We ran DFT-r2SCAN on an O atom (bonded to 1 In and 3 Zn; 3.11 Å from the defect) at interstitial H (charge -1; as H on metal; nearest metals Zn at 1.6 Å, Zn at 1.7 Å, In at 3.1 Å, In at 3.4 Å and Zn at 3.4 Å) in amorphous In-Ga-Zn oxide (In:Ga:Zn = 5:1:6) (remark: not checked against measurements; a learned potential made the glass; usually not the lowest form at this charge; includes a lasting rearrangement of the glass; without the cell's charged background, about 0.2 eV higher per unit of positive charge; with the core hole its sign may differ) and found that its initial-state O 1s core-level binding energy shift relative to the O average in the defect-free film is 0.55 eV and its initial-state oxygen 1s core-electron binding energy minus that of the same atom without the defect is 0.35 eV. When an O atom (bonded to 2 Ga and 1 Zn; 2.42 Å from the defect) (the higher in shift of 2 such) at interstitial H (charge -1; as a hydroxyl; nearest metals Ga at 2.5 Å, Zn at 2.6 Å, Ga at 2.7 Å, Zn at 2.8 Å and Ga at 3.0 Å) in amorphous Ga-Zn mixed oxide with a molar Ga-to-Zn ratio of 5:1 is calculated with DFT-r2SCAN (remark: not checked against measurements; a learned potential made the glass; metals trap two of the electrons; without the cell's charged background, about 0.2 eV higher per unit of positive charge; with the core hole its sign may differ), the initial-state O 1s core-level binding energy shift relative to the O average in the defect-free film is -0.21 eV and the initial-state oxygen 1s core-electron binding energy minus that of the same atom without the defect is -0.25 eV. When an O atom (bonded to 4 In; 2.92 Å from the defect) at interstitial H (charge +1; as a hydroxyl; nearest metals In at 2.5 Å, Ga at 2.6 Å, Zn at 2.6 Å, In at 2.6 Å and In at 2.7 Å) in a-In–Ga–Zn–O with cation ratio In:Ga:Zn = 3:1:1 is calculated with DFT-r2SCAN (remark: not checked against measurements; a learned potential made the glass; without the cell's charged background, about 0.2 eV higher per unit of positive charge; with the core hole its sign may differ), the initial-state O 1s core-level binding energy shift relative to the O average in the defect-free film is 0.65 eV and the initial-state oxygen 1s core-electron binding energy minus that of the same atom without the defect is 0.14 eV. We ran DFT-r2SCAN on an O atom (bonded to 3 In and 1 Zn; 4.00 Å from the defect) at interstitial H (charge +1; as a hydroxyl; nearest metals In at 2.5 Å, In at 2.6 Å, Ga at 2.6 Å, Zn at 2.7 Å and In at 2.7 Å) in a-In–Ga–Zn–O with cation ratio In:Ga:Zn = 2:1:3 (remark: not checked against measurements; a learned potential made the glass; without the cell's charged background, about 0.2 eV higher per unit of positive charge; with the core hole its sign may differ) and found that its initial-state O 1s core-level binding energy shift relative to the O average in the defect-free film is 0.33 eV and its initial-state oxygen 1s core-electron binding energy minus that of the same atom without the defect is 0.19 eV. When an O atom (neighbours Ga at 1.98 Å (which has 5 O), In at 2.03 Å (4 O), In at 2.16 Å (5 O); 2.78 Å from the defect) at an O vacancy (charge +2; the missing O was bonded to 1 In and 2 Ga; nearest metals In at 2.4 Å, Ga at 2.9 Å, In at 3.3 Å, Ga at 3.4 Å and Ga at 3.5 Å) in amorphous In-Ga oxide (In:Ga = 1:1) is calculated with DFT-r2SCAN (remark: not checked against measurements; a learned potential made the glass; includes a lasting rearrangement of the glass; without the cell's charged background, about 0.2 eV higher per unit of positive charge; with the core hole its sign may differ), the initial-state O 1s core-level binding energy shift relative to the O average in the defect-free film is 0.20 eV and the initial-state oxygen 1s core-electron binding energy minus that of the same atom without the defect is 0.38 eV. When an O atom (bonded to 3 Ga; 2.80 Å from the defect) at an O vacancy with one H 2.9 Å away (charge -1; as H on metal; the missing O was bonded to 1 In and 2 Ga; the metals nearest to the vacant site are Ga at 1.4 Å, Ga at 1.6 Å, In at 2.2 Å, Ga at 2.8 Å and Ga at 3.5 Å) in a-In–Ga–Zn–O with cation ratio In:Ga:Zn = 2:3:1 is calculated with DFT-r2SCAN (remark: not checked against measurements; a learned potential made the glass; metals trap two of the electrons, and in HSE06 such forms are almost never as stable as charge +1; without the cell's charged background, about 0.2 eV higher per unit of positive charge; with the core hole its sign may differ), the initial-state O 1s core-level binding energy shift relative to the O average in the defect-free film is 0.24 eV and the initial-state oxygen 1s core-electron binding energy minus that of the same atom without the defect is -0.05 eV. We ran DFT-r2SCAN on an O atom (bonded to 1 In and 2 Ga; 3.13 Å from the defect) at an O vacancy (charge +2; the missing O was bonded to 2 In and 1 Ga; nearest metals Ga at 2.3 Å, In at 2.5 Å, In at 2.6 Å, Zn at 2.9 Å and In at 3.1 Å) in amorphous In-Ga-Zn oxide (In:Ga:Zn = 3:2:1) (remark: not checked against measurements; a learned potential made the glass; without the cell's charged background, about 0.2 eV higher per unit of positive charge; with the core hole its sign may differ) and found that its initial-state O 1s core-level binding energy shift relative to the O average in the defect-free film is 0.00 eV and its initial-state oxygen 1s core-electron binding energy minus that of the same atom without the defect is 0.04 eV. When an O atom (bonded to 2 Ga and 1 Zn; 2.18 Å from the defect) at interstitial H (charge -1; as a hydroxyl; nearest metals Ga at 2.4 Å, Zn at 2.5 Å, Zn at 2.7 Å, Ga at 3.2 Å and Ga at 3.2 Å) in amorphous Ga-Zn oxide (Ga:Zn = 2:1) is calculated with DFT-r2SCAN (remark: not checked against measurements; a learned potential made the glass; metals trap two of the electrons; without the cell's charged background, about 0.2 eV higher per unit of positive charge; with the core hole its sign may differ), the initial-state O 1s core-level binding energy shift relative to the O average in the defect-free film is 0.02 eV and the initial-state oxygen 1s core-electron binding energy minus that of the same atom without the defect is -0.86 eV. We ran DFT-r2SCAN on an O atom (bonded to 3 In; 3.61 Å from the defect) at an O vacancy holding one H (charge +1; as H on metal; the missing O was bonded to 2 In and 2 Zn; nearest metals Zn at 2.0 Å, In at 2.1 Å, Zn at 2.1 Å, In at 2.5 Å and Zn at 2.9 Å) in amorphous In-Zn mixed oxide with a molar In-to-Zn ratio of 1:2 (remark: not checked against measurements; a learned potential made the glass; without the cell's charged background, about 0.2 eV higher per unit of positive charge; with the core hole its sign may differ) and found that its initial-state O 1s core-level binding energy shift relative to the O average in the defect-free film is -0.47 eV and its initial-state oxygen 1s core-electron binding energy minus that of the same atom without the defect is 0.01 eV. We ran DFT-r2SCAN on an O atom (bonded to 1 Ga and 3 Zn; 3.22 Å from the defect) at interstitial H (charge +1; as a hydroxyl; nearest metals Zn at 2.5 Å, Zn at 2.5 Å, Zn at 2.6 Å, Zn at 2.8 Å and Zn at 2.9 Å) in amorphous Ga-Zn mixed oxide with a molar Ga-to-Zn ratio of 1:5 (remark: not checked against measurements; a learned potential made the glass; includes a lasting rearrangement of the glass; without the cell's charged background, about 0.2 eV higher per unit of positive charge; with the core hole its sign may differ) and found that its initial-state O 1s core-level binding energy shift relative to the O average in the defect-free film is 0.40 eV and its initial-state oxygen 1s core-electron binding energy minus that of the same atom without the defect is -0.09 eV. When an O atom (bonded to 3 In and 1 Zn; 2.98 Å from the defect) at interstitial H (charge +1; as a hydroxyl; nearest metals Zn at 2.2 Å, In at 2.6 Å, In at 2.7 Å, In at 2.7 Å and In at 2.9 Å) in amorphous In-Zn oxide (In:Zn = 1:1) is calculated with DFT-r2SCAN (remark: not checked against measurements; a learned potential made the glass; without the cell's charged background, about 0.2 eV higher per unit of positive charge; with the core hole its sign may differ), the initial-state O 1s core-level binding energy shift relative to the O average in the defect-free film is 0.20 eV and the initial-state oxygen 1s core-electron binding energy minus that of the same atom without the defect is -0.14 eV. When an O atom (neighbours Ga at 1.84 Å (which has 4 O), Zn at 1.99 Å (5 O), Zn at 2.05 Å (4 O), Zn at 2.11 Å (4 O)) in amorphous Ga-Zn mixed oxide with a molar Ga-to-Zn ratio of 1:1 (pristine structure from quench run 7) is calculated with DFT-r2SCAN (remark: not checked against measurements; a learned potential made the glass), the initial-state O 1s core-level binding energy shift relative to the O average in the defect-free film is -0.08 eV. When an O atom (bonded to 3 In; to 4 In without the defect; 2.99 Å from the defect) at interstitial H (charge -1; as a hydroxyl; nearest metals In at 2.6 Å, In at 2.6 Å, In at 2.8 Å, In at 2.9 Å and In at 3.3 Å) in amorphous In-Ga mixed oxide with a molar In-to-Ga ratio of 2:1 is calculated with DFT-r2SCAN (remark: not checked against measurements; a learned potential made the glass; metals trap two of the electrons, and in HSE06 such forms are almost never as stable as charge +1; without the cell's charged background, about 0.2 eV higher per unit of positive charge; with the core hole its sign may differ), the initial-state O 1s core-level binding energy shift relative to the O average in the defect-free film is -0.04 eV and the initial-state oxygen 1s core-electron binding energy minus that of the same atom without the defect is -0.65 eV. When an O atom (bonded to 3 In; to 4 In without the defect; 1.62 Å from the defect) at interstitial H (charge +1; as a hydroxyl; nearest metals Zn at 2.4 Å, In at 2.6 Å, In at 2.7 Å, In at 2.8 Å and Zn at 2.8 Å) in amorphous In-Zn mixed oxide with a molar In-to-Zn ratio of 5:1 is calculated with DFT-r2SCAN (remark: not checked against measurements; a learned potential made the glass; without the cell's charged background, about 0.2 eV higher per unit of positive charge; with the core hole its sign may differ), the initial-state O 1s core-level binding energy shift relative to the O average in the defect-free film is -0.04 eV and the initial-state oxygen 1s core-electron binding energy minus that of the same atom without the defect is -0.01 eV. When an O atom (bonded to 3 In and 1 Zn; 2.98 Å from the defect) at an O vacancy (charge +2; the missing O was bonded to 2 In and 2 Zn; nearest metals In at 2.1 Å, Zn at 2.4 Å, In at 2.6 Å, Zn at 2.8 Å and Zn at 2.8 Å) in a-In–Ga–Zn–O with cation ratio In:Ga:Zn = 5:1:3 is calculated with DFT-r2SCAN (remark: not checked against measurements; a learned potential made the glass; includes a lasting rearrangement of the glass; without the cell's charged background, about 0.2 eV higher per unit of positive charge; with the core hole its sign may differ), the initial-state O 1s core-level binding energy shift relative to the O average in the defect-free film is 0.18 eV and the initial-state oxygen 1s core-electron binding energy minus that of the same atom without the defect is -0.12 eV. When an O atom (bonded to 2 In and 1 Zn; 3.10 Å from the defect) at an O vacancy (charge +2; the missing O was bonded to 1 In, 1 Ga and 1 Zn; nearest metals Zn at 2.7 Å, Zn at 2.7 Å, Ga at 2.8 Å, In at 3.1 Å and Ga at 3.6 Å) in amorphous In-Ga-Zn oxide (In:Ga:Zn = 2:1:2) is calculated with DFT-r2SCAN (remark: not checked against measurements; a learned potential made the glass; includes a lasting rearrangement of the glass; without the cell's charged background, about 0.2 eV higher per unit of positive charge; with the core hole its sign may differ), the initial-state O 1s core-level binding energy shift relative to the O average in the defect-free film is 0.05 eV and the initial-state oxygen 1s core-electron binding energy minus that of the same atom without the defect is 0.35 eV.